Computed values

We ran DFT-r2SCAN on Hf3Rh4Ge2Si2 (space group Immm) and found that its Si-site Vzz is 1.65 ×10²¹ V/m² and its EFG asymmetry parameter η at the Si site is 0.78. When Sn3Se2S2 (space group C2/m, no. 12) is calculated with DFT-r2SCAN, the Eg (r2SCAN, no SOC) is 0.43 eV. When MnFe5Al6 (space group Cmmm, no. 65) is calculated with DFT-r2SCAN, the elastic modulus c11 is 172 GPa, the elastic modulus c12 is 140 GPa, the elastic modulus c13 is 96.9 GPa, the elastic modulus c22 is 179 GPa, the elastic modulus c23 is 94.3 GPa and the elastic modulus c33 is 187 GPa. When La5Pt6In11 (space group Cmmm, no. 65) is calculated with DFT-r2SCAN, the calculated band gap is 0.00 eV.